compound & case & theory & remark & result \\
\hline
O$_{3}$ on CH$_{2}$CHCH$_{2}$/Ir(111) at a precoverage of 2.9 CH$_{2}$CHCH$_{2}$/nm² & 1.03 nm² surface supercell & RPBE//rev-vdW-DF2 & the same calculation in rev-vdW-DF2 missed its lab check on clean surfaces; an adsorbed state may be short-lived; it may split as it lands & adsorption energy ΔE$_{ads}$ (exothermic negative) -1.56 eV \\
CH$_{3}$ on Mo(110) with 5.3 preadsorbed Cl atoms per nm² & 1.12 nm² surface supercell & r2SCAN+rVV10//rev-vdW-DF2 & the same calculation in rev-vdW-DF2 missed its lab check on clean surfaces; the layer rearranges into a higher form than its reference, and a lower one may exist & adsorption energy ΔE$_{ads}$ (exothermic negative) -1.97 eV; adsorption energy relative to that on the clean surface (positive = destabilized) 0.68 eV \\
CuI adsorbed on Al/Cu-terminated θ-CuAl2(101) & - & rev-vdW-DF2 & this method missed its lab check & adsorption energy ΔE$_{ads}$ (exothermic negative) -3.29 eV; ΔE$_{f}$ (vs. Cu(s), HI(g), H$_{2}$(g)) -1.63 eV \\
HCOOH adsorbed on fluorinated rutile SnO$_{2}$(110) with 4.7 terminal and 4.7 bridging F per nm² & not dissociated, surface concentration 0.78E14 cm-2 & ωB97M-V//r2SCAN+rVV10 & not checked against measurements; depends on the slab's thickness & adsorbate binding energy E$_{b}$ (more negative = stronger binding) -0.68 eV \\
SiH2I2 adsorbed on Co/Si-terminated CoSi(100) precovered with 4.3 PF3 per nm² & 1.17 nm² cell & RPBE//rev-vdW-DF2 & the same calculation in rev-vdW-DF2 missed its lab check on clean surfaces & adsorption energy ΔE$_{ads}$ (exothermic negative) 0.28 eV \\
CF$_{2}$ on unpassivated TiC(100) & not dissociated, surface concentration 0.82E14 cm-2 & rev-vdW-DF2 & the same calculation in r2SCAN+rVV10 missed its lab check & adsorbate binding energy E$_{b}$ (more negative = stronger binding) -2.39 eV \\
TaCl$_{5}$-adsorbed hydroxylated wurtzite ZnO(0001) slab with 5.6 bridging OH/nm² & not dissociated, surface concentration 0.92E14 cm-2 & RPBE-D3//r2SCAN+rVV10 & not checked against measurements; the slab has an unscreened polarization field; at best metastable, as a reacted form is lower in r2SCAN+rVV10; a bond of the surface opens & adsorbate binding energy E$_{b}$ (more negative = stronger binding) -3.80 eV \\
Rh(acac)3 adsorbed on Rh(211) precovered with 10.1 H per nm² & 1.78 nm² cell, acac: acetylacetonate & RPBE//rev-vdW-DF2 & the same calculation in rev-vdW-DF2 missed its lab check on clean surfaces & adsorption energy ΔE$_{ads}$ (exothermic negative) 0.91 eV; adsorption energy relative to that on the clean surface (positive = destabilized) 0.88 eV \\
atomic Cl adsorbed on Si-terminated MnP-type RhSi(011) (axes b < a < c) precovered with 4.4 PF3 per nm² & 1.58 nm² cell & RPBE//rev-vdW-DF2 & the same calculation in rev-vdW-DF2 missed its lab check on clean surfaces & adsorption energy ΔE$_{ads}$ (exothermic negative) -2.67 eV; adsorption energy relative to that on the clean surface (positive = destabilized) 0.62 eV \\
AlI adsorbed on Al/Rh-terminated RhAl(110) precovered with 8.9 O per nm² & 1.01 nm² cell & optB88-vdW//rev-vdW-DF2 & the same calculation in rev-vdW-DF2 missed its lab check on clean surfaces; the surface itself rearranges; may include a further rebuilding of the surface & adsorption energy ΔE$_{ads}$ (exothermic negative) -4.11 eV; adsorption energy relative to that on the clean surface (positive = destabilized) -1.07 eV \\
CH3 adsorbed on Si-terminated NiSi2(111) precovered with 5.2 CH3 per nm² & 1.15 nm² surface supercell & optB88-vdW//rev-vdW-DF2 & the same calculation in rev-vdW-DF2 missed its lab check on clean surfaces & adsorption energy ΔE$_{ads}$ (exothermic negative) -2.42 eV; adsorption energy relative to that on the clean surface (positive = destabilized) 0.26 eV \\
HBr on Cl-terminated Ge(111), all top-layer Ge dangling bonds capped by Cl & not dissociated, surface concentration 0.80E14 cm-2 & HSE06-D3//r2SCAN+rVV10 & not checked against measurements & adsorbate binding energy E$_{b}$ (more negative = stronger binding) -0.18 eV \\
Ta(NMe2)5 adsorbed on fluorinated bixbyite Y2O3(111), with 3.1 bridging F per nm² & not dissociated, surface concentration 0.52E14 cm-2 & r2SCAN+rVV10 in VASP & not checked against measurements & adsorbate binding energy E$_{b}$ (more negative = stronger binding) -1.40 eV \\
AlI3 adsorbed on Al-terminated γ-TiAl(110) precovered with 4.4 N(CH3)2 per nm² & 1.37 nm² surface supercell & rev-vdW-DF2 & this method missed its lab check on clean surfaces; the surface itself rearranges; the layer rearranges into a higher form than its reference, and a lower one may exist & adsorption energy ΔE$_{ads}$ (exothermic negative) -0.79 eV \\
SiH$_{2}$Cl$_{2}$(ads) on Mo$_{3}$Si(110) with Si termination and a precoverage of 8.9 Si/nm² & 1.35 nm² surface supercell & rev-vdW-DF2 & this method missed its lab check on clean surfaces & adsorption energy ΔE$_{ads}$ (exothermic negative) -0.44 eV \\
OH on the bare rhenium (0001) surface & not dissociated, surface concentration 0.95E14 cm-2 & vdW-DF2 & the same calculation in r2SCAN+rVV10 missed its lab check & adsorbate binding energy E$_{b}$ (more negative = stronger binding) -3.39 eV \\